In the lab, Al (Fm-3m) shows a mean surface energy of 1.08 J/m² (solid at melting point). MACE-MPA-0 (machine-learned potential) predicts that a (10-10)-oriented surface of hcp Al (P6₃/mmc, hexagonal) (12.3 Å thick layer) has a surface energy γ of 0.77 J/m^2. r²SCAN predicts that neutral v_Ti in HfZrTiN₃ (P3m1, trigonal) (24-site supercell) has a density of states N(E) averaged over approximately EF ± 0.4 eV of 0.283 states/eV per atom. GGA-PBE gives neutral In_P (next to 3 Al and 1 In) in In₃AlP₂Sb₂ (R3m, rhombohedral) (32 atoms per supercell, pure elements as reference) (remark: doubtful: it includes the strain energy of another functional's geometry) a ΔEf of 1.99 eV. HSE06@PBE gives a two-dimensional (2D) nanosheet of PbSnO₂ (P4mm, tetragonal) (3 monolayers) (remark: doubtful) an electron affinity of 5.07 eV.